Computed values

DFT (PBEsol) predicts that a gallium substitutional on mercury in Cd5HgSeTe5 (P3m1, No. 156) (1/4 substitution) (remark: doubtful: the moment doesn't fit the electron count, so bands are partly filled on this k-mesh) has a calculated highest occupied to lowest unoccupied eigenvalue gap of 0.000 eV.
DFT (LDA) predicts that ordered Si0.5Ge0.3Sn0.2 (Imm2, No. 44) has a calculated highest occupied to lowest unoccupied eigenvalue gap of 0.000 eV.
hybrid DFT (HSE06) gives Cu2CdSnSTe3 (Cm, No. 8) a calculated highest occupied to lowest unoccupied eigenvalue gap of 0.769 eV.
DFT (r2SCAN) gives a neutral vacant indium site (site 3 of 3) in In3Ga4AsSb6 (P1, No. 1) (28 atoms per supercell) a calculated highest occupied to lowest unoccupied eigenvalue gap of 0.000 eV.